Compound  Symmetry  Case  Method  Median phonon mean free path for heat conduction [nm]  Median phonon group velocity (heat-carrying modes) [km/s]  Median relaxation time of heat-carrying phonons [ps]
MnSO₃  No. 148  at 300 K  r²SCAN+U  21  3.0  6.1
Cs6K3AlSb4  P63/mmc  at 300 K  r²SCAN+rVV10  15  1.4  8.7
Rb₂PdTe₂  No. 71  at 300 K  r²SCAN+rVV10  19  1.8  10
Sr₅CaTe₆  No. 12  at 600 K  r²SCAN+rVV10  15  1.8  7.9
ZnMnGa4S8  P-4  at 300 K  r²SCAN  140  2.7  49
AuAsO3  C2/m  at 600 K  r²SCAN  22  3.0  8.5
LaGaSe₂  No. 8  at 600 K  r²SCAN+rVV10  15  2.2  6.4
Ba₃WO₆  No. 148  at 600 K  r²SCAN  21  2.0  8.8
Ba₂Cu₂Cd₂S₅  No. 12  at 300 K  r²SCAN  14  1.8  7.7
Rh2UO6  P42/mnm  at 300 K  r²SCAN  78  2.8  24
Tb2NiMnO6  P21/c  at 600 K  r²SCAN+U  28  3.0  8.0
nabimusaite (KCa₁₂Si₄O₁₈(SO₄)₂F)  -  at 300 K  r²SCAN  16  3.3  4.8
PtSiSb  No. 61  at 600 K  r²SCAN  55  2.4  23
Fe₅O₈  No. 12  at 600 K  r²SCAN+U  11  3.4  2.7
Cd3Mn2Te5  I-4m2  at 300 K  r²SCAN+rVV10  130  1.6  86
SrYAgTe₂S  No. 63  at 600 K  r²SCAN+rVV10  12  2.0  5.8
Ba₃Sr₃As₄P₂  No. 189  at 600 K  r²SCAN+rVV10  13  2.1  5.1
SrLaAsSe  No. 160  at 600 K  r²SCAN+rVV10  20  1.9  9.4
scheelite CaCrO₄  -  at 300 K  r²SCAN  7.9  2.9  2.8
Mg₂MnSc₂S₆  No. 12  at 300 K  r²SCAN  25  3.4  6.3
ScGeTaO₆  No. 102  at 300 K  r²SCAN  60  3.5  12
KDyS2  R-3m  at 300 K  r²SCAN+rVV10  26  2.3  12
Ba2ZnSi2S7  C2/c  at 300 K  r²SCAN+rVV10  61  2.3  24
Eu5Ru2O12  C2/m  at 600 K  r²SCAN  28  2.7  7.6
AgZn2AlO4  I-42m  at 600 K  r²SCAN  4.3  2.0  2.1
BaCaZnSb₂  No. 36  at 600 K  r²SCAN+rVV10  8.8  1.8  4.4
BaP₂O₆  No. 19  at 300 K  r²SCAN  4.5  2.0  3.0
Gd₃CuSnS₇  No. 173  at 600 K  r²SCAN  11  1.9  5.6
Ca₃SeO₆  No. 148  at 300 K  r²SCAN  52  3.5  13
Ca₂N₂F  No. 15  at 300 K  r²SCAN  25  3.3  7.0
Mn₆SbO₁₂  No. 148  at 300 K  r²SCAN+U  24  3.3  5.7
cubic perovskite BaSnO₃  -  at 300 K  r²SCAN  16  3.3  6.7